Calculated properties

formula  space group  method  result
Li2Ti4N5  C2/m  DFT-r2SCAN  crystal density 4.03 g/cm3; decomposition energy ΔEd (compound minus competing phases) 133 meV/atom; crystal binding energy relative to isolated atoms 5.68 eV atom⁻¹; N(EF) 0.29 per eV per atom
InTaSe2  P6_3/mmc  r2SCAN+rVV10  crystal density 8.04 g/cm3; decomposition energy ΔEd (compound minus competing phases) -11 meV/atom; crystal binding energy relative to isolated atoms 4.84 eV atom⁻¹; N(EF) 0.39 per eV per atom
LiBCl4  P-42c  r2SCAN+rVV10  crystal density 1.97 g/cm3; decomposition energy ΔEd (compound minus competing phases) 34 meV/atom; crystal binding energy relative to isolated atoms 3.65 eV atom⁻¹
ZrAl2Si  I4/mmm  DFT-r2SCAN  crystal density 4.32 g/cm3; decomposition energy ΔEd (compound minus competing phases) 42 meV/atom; crystal binding energy relative to isolated atoms 4.86 eV atom⁻¹; N(EF) 0.42 per eV per atom